DFT results

| Compound | System | Method | Remark | Initial-state O 1s core-level shift (CLS) from the mean O binding energy in the defect-free film [eV] | Initial-state chemical shift of the O 1s XPS binding energy from the same atom's defect-free value [eV] |
|---|---|---|---|---|---|
| amorphous InGaZnO4 of low density (5.53 g/cm³) | O atom (bonded to 2 Ga and 1 Zn; 3.79 Å from the defect) at interstitial H (charge +1; as a hydroxyl; nearest metals Zn at 2.4 Å, Ga at 2.6 Å, Ga at 2.6 Å, In at 3.1 Å and Zn at 3.2 Å) | DFT-r2SCAN | not checked against measurements; a learned potential made the glass; without the cell's charged background, about 0.2 eV higher per unit of positive charge; with the core hole its sign may differ | -0.21 | 0.19 |